## C6H6 adsorbed on Si-terminated C54-TiSi2(111) precovered with 17.6 Si per nm², 1.82 nm² cell
rev-vdW-DF2 results
remark: this method missed its lab check on clean surfaces; the layer is metastable; the clean surface's cell may differ in width
shift in adsorption energy vs. the clean surface (positive if weaker): 0.02 eV

## bare Mo(110), reaction PhNMe2 → C8H10N* + H* (by C-H scission; PhNMe2 = N,N-dimethylaniline), 1.12 nm² cell
r²SCAN+rVV10 results
dTS(C–H) of the bond cleaved in the reaction: 1.46 Å
minimum possible magnitude of the transition state's imaginary frequency: 832 cm⁻¹
ZPE correction to ETS (reference: separated reactants): -0.28 eV